Calculated properties

According to DFT-LDA, a (1 0 0) slab of orthorhombic CoP in Pnma (slab thickness = 12.5 Å) (remark: doubtful: it includes the strain energy of another functional's geometry) has a surface energy of 2.47 J/m2.

According to GLLB-SC, Cd4Se2STe in Pmm2 has a hole mass (harmonic mean over directions) of 0.259 m_e.

At the DFT (PBEsol) level, a freestanding sheet of Al4TeSeS2 shows a calculated band gap of 1.47 eV.

According to DFT (r2SCAN), Pd2GeSi in Pm (remark: doubtful: it includes the strain energy of another functional's geometry) has a formation energy of -0.46 eV/atom.

At the DFT-LDA level, trigonal In2GaAsSb2 in P3m1 (remark: doubtful: it includes the strain energy of another functional's geometry) shows a formation energy of -0.12 eV/atom.

According to DFT (r2SCAN), P_Se in rhombohedral Sn3PtS7Se in R3m (sublattice concentration 1/4) has a lattice constant a of 7.454 Å, a lattice constant c of 17.59 Å, a mean distance from the doped site to its 3 nearest neighbours of 2.589 Å and a change in volume per atom of 0.184 %.

At the DFT (PBE) level, Va_O× (next to 2 Hf) in tetragonal Hf3ZrO8 in P-42m (24-atom host supercell) shows a calculated widest gap near the Fermi level of 2.713 eV and a calculated gap between filled and empty levels of 1.335 eV.

At the PET-OMat-S (machine-learned potential) level, a (11-20) slab of WC-type MoP (slab thickness = 8.0 Å) shows a surface energy of 2.30 J/m2.

At the PBE+D3(BJ) level, a freestanding sheet of monoclinic BiSbTe3 in P21/m (layer number N = 1) shows a formation energy of -0.08 eV/atom.

According to DFT (PBE), tetragonal In2AsSb in P-4m2 has a volume of 33.0 Å³/atom.

According to DFT (r2SCAN), tetragonal Cs2AgInCl4F2 in I4/mmm has a formation energy of -1.97 eV/atom.

According to PET-MAD-S 1.6 (machine-learned potential), Va_Al× (next to 8 Al and 4 Ta) in tetragonal TiTaAl6 in P4/mmm (supercell size: 32 atoms, reference: pure elements) has a formation energy of 2.19 eV.

At the DFT (PBEsol) level, the (10-10) surface of PtAu in R-3m (6.6 Å film) (remark: doubtful) shows a density of states within about 0.2 eV of the Fermi level of 0.882 states/eV per atom.

At the DFT (PBE) level, a (0 0 1) slab of orthorhombic W2MoSi6 in C222 (slab thickness = 19.7 Å) shows a calculated band gap of 0.00 eV.

At the DFT (PBE) level, a freestanding sheet of SnGe3C4 shows a mean in-plane Young's modulus of the sheet of 127.2 N/m.

At the PBE0@PBE level, Li3SbS3 in R-3 shows a calculated widest gap near the Fermi level of 3.378 eV and a calculated gap between filled and empty levels of 3.378 eV.